First-principles data

* MnW<sub>2</sub>Co<sub>3</sub>Pt<sub>3</sub>Ni<sub>3</sub> in #2: PBEsol (remark: doubtful: it relaxed to a cell whose proportions differ from the given one's by over 8%) MnCoPtNi–WCoPtNi mixing energy (Pmmm endmembers as reference) -61.93 meV/atom, isotropic Poisson ratio (VRH) 0.289, v<sub>L</sub> (polycrystal) 5.396 km s⁻¹, shear sound speed (polycrystalline) 2.940 km s⁻¹, Debye temperature (elastic) 420.9 K